Calculated properties

At the PBEsol level, a Fe_Ru center in YbRu2Ge2 [I4/mmm, #139] (1 in 10) shows a unit-cell parameter a of 4.140 angstrom, a c lattice constant of 10.03 angstrom, an average bond length at the dopant site (4 nearest neighbors) of 2.387 angstrom and a volume change per atom of -1.004 %.

According to PBEsol, Ni3In2Bi [P-6m2] has a DOS within ~0.4 eV of EF of 0.508 states/eV per atom.